rutile GeO2, platinum atom occupying a germanium lattice site, sublattice concentration 1/8 / r2SCAN / lattice constant a: 4.432 Å / lattice constant c: 2.908 Å / mean distance from the doped site to its 6 nearest neighbours: 1.978 Å / change in volume per atom: 2.278 %
scheelite-type SrMoO4 [I4_1/a], magnesium atom occupying a molybdenum lattice site, sublattice concentration 1/4 / HSE06 (remark: doubtful) / theoretical widest gap near the Fermi level: 2.971 eV
ZrCo2As2 [P4/nmm] / PBEsol / density of states within about 0.2 eV of the Fermi level: 0.440 states/eV per atom / spin polarisation near the Fermi level: 11.16 % / largest spin moment on one atom: 0.624 μB
InAlPSb [Cc] / PET-OMat-S (machine-learned potential) / elastic Debye temperature: 283.0 K
NbW4 [I4/m] / HSE06 / volume: 16.1 Å³ per atom
(100)-oriented K2CdSnS4 surface [C2], 14.2-Å-thick slab / LDA / electron affinity: 3.99 eV
Ag2GaGeTe4 [I-4], zinc atom occupying a gallium lattice site, sublattice concentration 1/4 / r2SCAN / lattice constant a: 6.391 Å / lattice constant c: 12.34 Å / mean distance from the doped site to its 4 nearest neighbours: 2.645 Å / change in volume per atom: -1.107 %
HfTiGe [P31m], molybdenum atom occupying a hafnium lattice site, sublattice concentration 1/9 / r2SCAN+SOC (remark: doubtful: it includes the strain energy of another functional's geometry) / substitution energy: 1.19 eV
Fe3Co2 [I4/mmm], (001) surface, 7.0 Å film / PBEsol / net magnetic moment: 2.46 μB per atom
Ba2MgAsSb, film, in (100) orientation,, ~10 Å thick, indexed on the ordered crystal's axes, outermost Ba replaced by Sr / r2SCAN / ionization potential: 3.73 eV
Pt, film, in (111) orientation,, roughly 9 Å in thickness, outermost Pt sites occupied by Pd / WC / density of states within about 0.2 eV of the Fermi level: 2.044 states/eV per atom
(010)-oriented RuBiAs surface [P2_1/c], 9.7-Å-thick slab / rev-vdW-DF2 (remark: doubtful: it includes the strain energy of another functional's geometry) / surface energy: 1.11 J/m²
Cd6SSeTe4 [Cm], neutral tellurium vacancy (site 2 of 4), 24-site supercell / MN12-SX / theoretical widest gap near the Fermi level: 1.365 eV / theoretical gap between filled and empty levels: 1.365 eV
Zr6FeAs2 [P31m], silicon atom occupying an arsenic lattice site, sublattice concentration 1/6 / r2SCAN / lattice constant a: 7.511 Å / lattice constant c: 3.561 Å / mean distance from the doped site to its 9 nearest neighbours: 2.867 Å / change in volume per atom: -0.112 %
(010)-oriented Ba3LaO4 surface [Pmn2_1], 7.6-Å-thick slab / HSE06 / density of states within about 0.2 eV of the Fermi level: 0.220 states/eV per atom
Mn2Pd3Ag5Au [Cm] / PBEsol / density: 11.28 g/cm³ / mean distance to the nearest neighbour: 2.768 Å / lattice constant a: 8.862 Å / lattice constant b: 3.955 Å / lattice constant c: 10.18 Å / β of the conventional cell: 105.9 °